Ta (Im-3m), -0.5% biaxial strain in the (001) plane by r2SCAN meta-GGA -> bulk resistivity × MFP, basal plane 4.271 10⁻¹⁶ Ω m², ρ_0λ along c 4.393 10⁻¹⁶ Ω m², E_strain 0.676 meV/atom, average in-plane stress (tensile positive) -1.300 GPa
alpha-Pt2Si by DFT (PBEsol) -> bulk resistivity × MFP, basal plane 17.22 10⁻¹⁶ Ω m², ρ_0λ along c 6.191 10⁻¹⁶ Ω m²
trigonal RuAgCu2 (P3m1) by DFT (PBEsol) -> bulk resistivity × MFP, basal plane 5.762 10⁻¹⁶ Ω m², ρ_0λ along c 12.39 10⁻¹⁶ Ω m²
IrCu (P4/mmm) by DFT-LDA -> bulk resistivity × MFP, basal plane 4.053 10⁻¹⁶ Ω m², ρ_0λ along c 5.341 10⁻¹⁶ Ω m²
TiRhAl2 (P4/mmm), on the lattice of TiAgAl2 by DFT (PBEsol) -> bulk resistivity × MFP, basal plane 9.538 10⁻¹⁶ Ω m², ρ_0λ along c 18.31 10⁻¹⁶ Ω m²
kotulskite (PdTe) by r2SCAN meta-GGA -> bulk resistivity × MFP, basal plane 13.19 10⁻¹⁶ Ω m², ρ_0λ along c 7.346 10⁻¹⁶ Ω m²
NiAs-type SnCu by DFT (PBEsol) -> bulk resistivity × MFP, basal plane 8.452 10⁻¹⁶ Ω m², ρ_0λ along c 10.04 10⁻¹⁶ Ω m²
L12 LaPd3 (Pm-3m), -3.6% biaxial strain in the (001) plane by r2SCAN meta-GGA -> bulk resistivity × MFP, basal plane 19.14 10⁻¹⁶ Ω m², ρ_0λ along c 17.68 10⁻¹⁶ Ω m², E_strain 27.61 meV/atom, average in-plane stress (tensile positive) -7.469 GPa
tetragonal YC2 (I4/mmm), -2% uniaxial strain along [001] by r2SCAN meta-GGA -> bulk resistivity × MFP, basal plane 12.61 10⁻¹⁶ Ω m², ρ_0λ along c 7.760 10⁻¹⁶ Ω m², E_strain 8.876 meV/atom, σ_uniaxial (tensile > 0) -10.76 GPa
MoRuNiAl (P4mm), on the lattice of TaRuNiAl by DFT (PBEsol) -> bulk resistivity × MFP, basal plane 6.564 10⁻¹⁶ Ω m², ρ_0λ along c 10.25 10⁻¹⁶ Ω m²
ZrCu (P4/nmm) by DFT (PBEsol) -> bulk resistivity × MFP, basal plane 9.581 10⁻¹⁶ Ω m², ρ_0λ along c 13.39 10⁻¹⁶ Ω m²
cubic HfIr3 (Pm-3m), (001) biaxial strain, ε = +1.2% by DFT (PBEsol) -> bulk resistivity × MFP, basal plane 8.212 10⁻¹⁶ Ω m², ρ_0λ along c 7.369 10⁻¹⁶ Ω m², E_strain 5.775 meV/atom, average in-plane stress (tensile positive) 5.019 GPa
trigonal CoRhAl3 (P3m1) by DFT (PBEsol) -> bulk resistivity × MFP, basal plane 7.991 10⁻¹⁶ Ω m², ρ_0λ along c 10.92 10⁻¹⁶ Ω m², Poisson's ratio ν_H in the Hill approximation 0.296, polycrystalline P-wave velocity 6.638 km s⁻¹, polycrystalline shear wave velocity 3.571 km s⁻¹, Debye temperature from elastic constants 489.2 K
Nb2TaRu3 (P4/mmm) by DFT (PBEsol) -> bulk resistivity × MFP, basal plane 7.381 10⁻¹⁶ Ω m², ρ_0λ along c 8.085 10⁻¹⁶ Ω m², Poisson's ratio ν_H in the Hill approximation 0.378, polycrystalline P-wave velocity 5.368 km s⁻¹, polycrystalline shear wave velocity 2.374 km s⁻¹, Debye temperature from elastic constants 319.8 K
tetragonal LaRhGa3 (I4mm) by DFT (PBEsol) -> bulk resistivity × MFP, basal plane 9.543 10⁻¹⁶ Ω m², ρ_0λ along c 19.75 10⁻¹⁶ Ω m², Poisson's ratio ν_H in the Hill approximation 0.354, polycrystalline P-wave velocity 4.190 km s⁻¹, polycrystalline shear wave velocity 1.992 km s⁻¹, Debye temperature from elastic constants 248.8 K
δ′-NbN by DFT (PBEsol) -> bulk resistivity × MFP, basal plane 23.90 10⁻¹⁶ Ω m², ρ_0λ along c 16.05 10⁻¹⁶ Ω m²